First-principles data

Crystal	Symmetry	Case	Method	Remark	Result
Ni$_{2}$LuGe$_{2}$	I4/mmm, tetragonal	r2SCAN-optimized geometry	LAK + Boltzmann transport with a constant mean free path	not checked against measurements	three-axis-averaged transverse orbital Δρ/ρ(0) at Bℓ = 100 T nm (ℓ the mean free path) 1.0 %; three-axis-averaged transverse orbital Δρ/ρ(0) at Bℓ = 1000 T nm (ℓ the mean free path) 22 %; orbital Δρ$_{∥}$/ρ$_{0}$ averaged over three axes at Bℓ = 100 T·nm 0.50 %; orbital Δρ$_{∥}$/ρ$_{0}$ averaged over three axes at Bℓ = 1000 T·nm 11 %
free-standing wurtzite (P6_3mc) ZnO(10-10) slab with 6 cation layers	-	uncovered surfaces	r2SCAN+rVV10	not checked against measurements	mean cation–O bond length for 3-coordinate O at the surface 1.89 Å; average Bader charge of surface O_3c -1.22 e; mean cation–O bond length for 4-coordinate O at the surface 1.95 Å; average Bader charge of surface O_4c -1.25 e
MoH/MoSi$_{2}$(10-11) (hexagonal phase, Si termination)	-	-	RPBE//rev-vdW-DF2	the same calculation in rev-vdW-DF2 missed its lab check	formation energy from bulk Mo and gaseous H$_{2}$ 0.75 eV
Σ9 (221)[1-10] symmetric tilt grain boundary in bcc Fe	-	-	r2SCAN meta-GGA	not checked against measurements; r2SCAN probably overstates its magnetism	work of separation W$_{sep}$ to relaxed, clean crystal surfaces 3.91 J m-2
clean NiAl(110) slab	-	Cl atom (bonded to 2 Ni and Al of the surface) of reacted ClF3 (split into Cl (on Al and Ni) and 3 × F (on Al)), surface coverage 1.08 nm⁻²	r2SCAN ΔSCF on r2SCAN+rVV10 geometries	its lab check passed, but had no case like this; other products may be lower	Cl 2p3/2 binding energy (referenced to the Fermi level, calibrated to one measured line) 198.97 eV
amorphous In-Ga-Zn oxide (In:Ga:Zn = 10:1:1)	-	In atom (neighbours O at 2.04, 2.06, 2.07 and 2.08 Å; nearest metal Ga at 2.93 Å; 2.25 Å from the defect) at an O vacancy (charge +1; the missing O was bonded to 3 In; nearest metals In at 2.0 Å, In at 2.2 Å, In at 2.3 Å, In at 3.1 Å and In at 3.6 Å)	LAK on r2SCAN geometries	a learned potential made the glass; it may ionize in a larger cell; this form is never the stable one in HSE06	s-orbital spin population in the atom's PAW sphere 0.010 electrons; atomic p spin population (PAW sphere) 0.013 electrons; atomic d spin population ρ$_{d}$ within the PAW radius 0.007 electrons
180° wall between polar domains on the (11-20) plane of wurtzite GaN	-	a-plane (armchair) inversion domain boundary, -1% basal-plane biaxial strain	r2SCAN+rVV10	this method missed its lab check	expansion across the domain wall 5 pm
amorphous In-Ga-Zn oxide (In:Ga:Zn = 1:3:6)	-	In atom (with a share of the trapped electrons; neighbours O at 2.19, 2.19, 2.25, 2.25 and 2.28 Å; nearest metal Zn at 3.01 Å; 3.05 Å from the defect) at interstitial H (charge -1; as a hydroxyl; nearest metals Ga at 2.3 Å, Zn at 2.4 Å, Zn at 2.7 Å, Zn at 2.8 Å and In at 3.0 Å)	r2SCAN meta-GGA	not checked against measurements; a learned potential made the glass; metals trap two of the electrons, and in HSE06 such forms are almost never as stable as charge +1; without the cell's charged background, about 0.2 eV higher per unit of positive charge; with the core hole its sign may differ	In 1s XPS binding energy shift (initial-state approximation) referenced to the mean of all In sites in the defect-free film 0.22 eV; ΔE$_{B}$(In 1s, initial state) with respect to the same site in the defect-free cell 0.37 eV
the aqueous cleavage of the Ge-Si bond of GeF3-SiH3 (a cluster model of SiGe) by HF	-	3 further explicit waters, etchant at 1 mol/L, an alternative to the lowest path found, associative path	DLPNO-CCSD(T)/CBS//B3LYP-D4 plus ωB97M-V/SMD solvation	this method missed its lab check; ωB97M-V's barriers for Ge and SiGe are far above those from measured etch rates	Gibbs free energy barrier at 25 °C (largest rise from the reactants or any preceding minimum) 213.3 kJ mol⁻¹
the gas-phase ligand exchange SiH2I2 + BH3 → SiH3I + BH2I	-	-	transition-state theory with Eckart tunneling on PBE0-D3(BJ)//ωB97X-D3(BJ)	not checked against measurements	base-10 logarithm of the limiting high-pressure rate constant k$_{∞}$ in cm³ molecule⁻¹ s⁻¹ at 100 °C -16.5; base-10 logarithm of the limiting high-pressure rate constant k$_{∞}$ in cm³ molecule⁻¹ s⁻¹ at 200 °C -15.8; base-10 logarithm of the limiting high-pressure rate constant k$_{∞}$ in cm³ molecule⁻¹ s⁻¹ at 300 °C -15.4; base-10 logarithm of the limiting high-pressure rate constant k$_{∞}$ in cm³ molecule⁻¹ s⁻¹ at 400 °C -15.0
Ga-site-doped GaN (P63mc, [Be]/([Be]+[Ga]) = 6.25%, N_Be = 2.7×10²¹ cm⁻³)	-	periodic charge-neutral doping, pristine r2SCAN lattice constants, SOC not included	HSE06 on r2SCAN geometries	not checked against measurements	hole Fermi energy E$_{v}$ − E$_{F}$ of the undoped host at equal hole density in the rigid-band approximation 0.280 eV; g(E$_{F}$) of the undoped host in the rigid-band model at equal hole concentration 1.5e+22 per eV per cm³
the aqueous cleavage of the Ge-H bond of Ge(OH)3-H by water	-	3 further explicit waters, in pure water, associative path	ωB97M-V/C-PCM//B3LYP-D4	this method missed its lab check	complexation free energy at 25 °C (reactant complex minus separated reactants) 10.7 kJ mol⁻¹; relative Gibbs energy of the intermediate adduct (25 °C, separated reactants taken as zero) 82.0 kJ mol⁻¹; Gibbs energy change from the separated reactants to transition state 2 (Ge–H bond scission accompanied by hydrogen transfer) at 25 °C 143.6 kJ mol⁻¹; Gibbs energy ΔG of the post-reactive complex relative to the reactants at infinite separation (25 °C) -0.4 kJ mol⁻¹